## Si3N4 on the polar faces of Al0.25Ga0.75N, interstitial H (charge +1; 5.1 Å into the Al0.25Ga0.75N from the interface at the N face (000-1) of Al0.25Ga0.75N; nearest its centre are H at 0.0 Å, N at 1.0 Å and Al at 2.0 Å) in a stack
PBEsol on HSE06 geometries results
remark: atoms' shifts narrowly missed their lab check; one small model of the interface
initial-state Al 2p binding energy shift due to the defect, for a single atom 3.4 Å from the defect centre: 0.32 eV

## amorphous InGaZnO₄ with an amorphous Al₂O₃ overlayer, interstitial O (charge -2; 1.8 Å into the amorphous Al2O3 from the interface; nearest its centre are O at 0.0 Å, Al at 1.8 Å and Al at 1.9 Å) in a stack
PBEsol on HSE06 geometries results
remark: atoms' shifts narrowly missed their lab check; one small model of the interface; includes a wider rearrangement of the stack; atoms move off their sites
initial-state Al 2p binding energy shift due to the defect, for a single atom 1.8 Å from the defect centre: -0.43 eV
initial-state Al 2p binding energy shift due to the defect, for a single atom 1.9 Å from the defect centre: -0.14 eV
initial-state In 3d binding energy shift due to the defect, for a single atom 2.2 Å from the defect centre: -0.04 eV
initial-state O 1s binding energy shift due to the defect, for a single atom 2.5 Å from the defect centre: -0.55 eV
initial-state O 1s binding energy shift due to the defect, for a single atom 2.6 Å from the defect centre: -0.73 eV
initial-state Al 2p binding energy shift due to the defect, for a single atom 2.7 Å from the defect centre: -0.63 eV

## Al2O3 on Al0.25Ga0.75N(0001), O vacancy (charge +2; 3.6 Å into the amorphous Al2O3 from the interface at the Ga face (0001) of Al0.25Ga0.75N; nearest its centre are Al at 2.1 Å, O at 2.2 Å and Al at 2.2 Å) in a stack
PBEsol on HSE06 geometries results
remark: atoms' shifts narrowly missed their lab check; one small model of the interface; the glass has partly ordered; includes a wider rearrangement of the stack
initial-state Al 2p binding energy shift due to the defect, for a single atom 2.6 Å from the defect centre: 0.74 eV
defect-induced O 1s XPS binding energy shift in the initial-state approximation for the one atom of the lower-valued of 2 types located 2.7 Å from the center of the defect: 1.00 eV
defect-induced initial-state O 1s binding-energy shift for one atom 2.7 Å from the defect center (higher-valued of 2 site types at that distance): 1.28 eV
defect-induced Al 2p XPS binding energy shift in the initial-state approximation for the one atom of the lower-valued of 2 types located 2.8 Å from the center of the defect: 0.53 eV
defect-induced initial-state Al 2p binding-energy shift for one atom 2.8 Å from the defect center (higher-valued of 2 site types at that distance): 0.80 eV
initial-state O 1s binding energy shift due to the defect, for a single atom 2.9 Å from the defect centre: 0.65 eV

## amorphous Al₂O₃ with an amorphous HfO₂ overlayer, O vacancy with added F (charge +1; 0.1 Å into the amorphous Al2O3 from the interface; nearest its centre are F at 0.0 Å, Al at 1.9 Å and Hf at 2.1 Å) in a stack
PBEsol on HSE06 geometries results
remark: atoms' shifts narrowly missed their lab check; one small model of the interface; includes a wider rearrangement of the stack; atoms move off their sites
initial-state Al 2p binding energy shift due to the defect, for a single atom 1.9 Å from the defect centre: 0.19 eV
initial-state Hf 4f binding energy shift due to the defect, for a single atom 2.1 Å from the defect centre: 0.33 eV
defect-induced O 1s XPS binding energy shift in the initial-state approximation for the one atom of the lower-valued of 2 types located 2.5 Å from the center of the defect: 0.12 eV
defect-induced initial-state O 1s binding-energy shift for one atom 2.5 Å from the defect center (higher-valued of 2 site types at that distance): 0.25 eV
initial-state O 1s binding energy shift due to the defect, for a single atom 2.6 Å from the defect centre: 0.04 eV
mean defect-induced chemical shift of the oxygen 1s binding energy (initial state, 2 atoms at 2.7 Å from the defect centre): 0.13 eV